Formula, System, Method, Remark, Segregation energy from its most stable site in bulk Mo (negative if bound) (most stable site) [eV]
silicon as an impurity at the Σ = 11 (332) symmetrical tilt boundary about [1-10] in b.c.c. molybdenum, solute coverage 1.07 atoms/nm², PBEsol, the same calculation in r2SCAN missed its lab check, -0.51